[PBEsol ΔSCF on r²SCAN+rVV10 geometries] hydroxylated (-111) surface of monoclinic HfO2 with 2.3 terminal and 2.3 bridging OH groups per nm², C atom (bonded to 3 H and C; one of 8 alike) of intact adsorbed Ti(OiPr)4, adsorbate coverage of 0.57 per nm² (remark: its lab check passed, but had no case like this): C 1s core-level binding energy (CLBE, from the surface's pre-adsorption vacuum level, aligned to one measured peak) = 289.73 eV